compound & space group & functional & calculated bandgap [eV] \\
\hline
rhombohedral CaAgBr3 & R-3 & HSE06 & 4.25 \\